DFT results

* SnSi3 (No. 164), uniaxially strained by +4.5% along [0001]: PET-OMAD-S (machine-learned potential) energy relative to the unstrained structure 18.78 meV per atom, uniaxial stress σ (positive in tension) 5.613 GPa
* K2NaInI4 (No. 10), uniaxially strained by -0.75% along [010]: r²SCAN static k value 9.0
* BeHg3Te4 (No. 156): SevenNet-0 (machine-learned potential) V/N 32.6 A^3/atom
* InHf4N4 (No. 87): HSE V/N 14.2 A^3/atom
* Al2SeSBr2 (P-1): rVV10 (remark: doubtful: it relaxed to a cell whose proportions differ from the given one's by over 8%) minimum optical phonon frequency ω_min at the Γ point (imaginary modes negative) 42.95 1/cm
* LaRh2B2O (No. 139), shear strain of +1.5% between the [110] and [001] directions: r²SCAN minimum optical phonon frequency ω_min at the Γ point (imaginary modes negative) 113.3 1/cm
* PtPdSi4 (No. 123): GGA-PBEsol (remark: without LO-TO splitting) highest phonon wavenumber at q = 0 (without LO–TO splitting) 382 1/cm
* KNaMg2As2 (P4mm): HSE elastic constant C33 38.96 GPa, elastic constant C44 9.59 GPa, isotropic Poisson ratio (VRH) 0.274, polycrystalline longitudinal sound velocity 4.265 km/s, polycrystalline transverse sound velocity 2.379 km/s, ΘD (elastic) 269.2 K
* silicon(IV) selenide (SiSe2) (No. 164): r2SCAN+D3(BJ) volumetric mass density 4.791 g/cm³, average nearest-neighbor distance 2.459 angstrom, lattice parameter along the a axis 3.478 angstrom, unit-cell parameter c 6.156 angstrom, mean distance between the selenium site and the 3 closest atoms 2.459 angstrom [experiment: SiSe2 (phase not stated): density = 3.665 g/cm³]
* Nb6Cr (C2/m), +1% uniaxial strain along [100]: HSE theoretical bandgap energy 0.00 eV
* Zn2In3AlO8 (No. 166): r²SCAN (remark: without LO-TO splitting) highest phonon wavenumber at q = 0 (without LO–TO splitting) 636 1/cm
* NbV2 (No. 227): DFT-LDA (remark: without LO-TO splitting) highest phonon wavenumber at q = 0 (without LO–TO splitting) 371 1/cm
* wurtzite cadmium monosulfide, uniaxially strained by -1% along [11-20]: RS-DDH theoretical direct band gap 2.260 eV [experiment: unstrained CdS (P63mc): band gap = 2.4 eV (295 K)]
* TaGe (No. 156): r²SCAN (remark: doubtful: it relaxed to a cell whose proportions differ from the given one's by over 8%; without LO-TO splitting) highest phonon wavenumber at q = 0 (without LO–TO splitting) 256 1/cm
* Mg2Zn2STe3 (No. 25): MS0 effective mass of electrons 0.19 m₀
* Li2SnGeSe2S2 (Cm): HSE (remark: doubtful: the cell and its end members may not have kept one structure) ΔE_mix vs. Cm Li2SnGeS4 and Cm Li2SnGeSe4 0.320 meV per atom
* SnHfSi2O8 (No. 10): GGA-PBEsol hole eff. mass (directional harmonic avg.) 1.515 m₀, Hill shear modulus 132.3 GPa, Hill Young's modulus EH 336.9 GPa, isotropic Poisson ratio (VRH) 0.273, polycrystalline longitudinal sound velocity 7.994 km/s
* La3SnN (Imm2): GGA-PBEsol V/N 27.4 A^3/atom
* Ba2MgO3 (No. 71): PBEsol+D3(BJ) effective mass of electrons 0.48 m₀
* Mg4ZnSe5 (No. 160): PET-OMat-S (machine-learned potential) compression modulus 46 GPa
* TaPdCu (P-6m2): r²SCAN volumetric mass density 13.27 g/cm³, average nearest-neighbor distance 2.568 angstrom, lattice parameter along the a axis 4.337 angstrom, unit-cell parameter c 2.696 angstrom, mean distance between the palladium site and the 11 closest atoms 2.724 angstrom
* EuTi2Ir2 (No. 139), in the CaTi2Ir2 lattice: r²SCAN minimum optical phonon frequency ω_min at the Γ point (imaginary modes negative) 92.79 1/cm
* ZrSe2Br2 (C2/m), -2.4% biaxial strain in the (001) plane: rVV10 energy relative to the unstrained structure 9.098 meV per atom, mean biaxial stress (tension positive) -2.256 GPa
* Cs2CdHgSb2 (No. 187): GGA-PBEsol V/N 39.3 A^3/atom
* zirconium diphosphide (ZrP2) (No. 191): GGA-PBEsol minimum optical phonon frequency ω_min at the Γ point (imaginary modes negative) 117.4 1/cm
* SrRuPb2O6 (No. 148): HSE minimum optical phonon frequency ω_min at the Γ point (imaginary modes negative) -500.2 1/cm
* NiCuIn4 (No. 123), in the NiAgIn4 lattice: r²SCAN minimum optical phonon frequency ω_min at the Γ point (imaginary modes negative) 59.74 1/cm
* Mo2OF8 (No. 12): vdW-DF-C09 (remark: doubtful: the cells may be in different spin or electronic states, so their differences needn't come from the stated change) enthalpy of formation -2.55 eV per atom
* CaN2Cl2 (No. 12), under biaxial strain of +2.4% in the (001) plane: GW (G0W0@PBEsol) theoretical direct band gap 9.416 eV
* ScTiAu2 (No. 123): GGA-PBEsol unscreened plasma energy in the basal plane 4.867 eV, intraband plasma frequency ωp (E ∥ c) 3.290 eV, mean ρ0 × λ over crystal directions 9.727 10⁻¹⁶ Ω m², basal-plane resistivity scaling figure of merit (ρ0λ) 8.177 10⁻¹⁶ Ω m², ρλ along the c-axis 15.67 10⁻¹⁶ Ω m², isotropic Poisson ratio (VRH) 0.379
* In4N2PSb (No. 156), under biaxial strain of -1% in the (0001) plane: GGA-PBEsol (remark: without LO-TO splitting) highest phonon wavenumber at q = 0 (without LO–TO splitting) 491 1/cm
* Pb4ZnS3Se2 (R3m): r²SCAN enthalpy of formation -0.63 eV per atom